Task: estimate the r²SCAN result for La₂PdPt₄Sn₃ [P-4m2, no. 115].
Answer: ρ × λ (worst axis) 45.1 ×10⁻¹⁶ Ω m²

Q: What does r²SCAN give for Nb₂V₂W₃ [C2/m, no. 12]?
A: The ρ × λ (worst axis) is 10.8 ×10⁻¹⁶ Ω m².

Task: estimate the r²SCAN result for Nb₂Co₃Ir₃ [Pm, no. 6].
Answer: ρ × λ (worst axis) 25.2 ×10⁻¹⁶ Ω m²

Q: What does r²SCAN give for RuRhPd₂ [R3m, no. 160]?
A: The ρ × λ (worst axis) is 6.77 ×10⁻¹⁶ Ω m².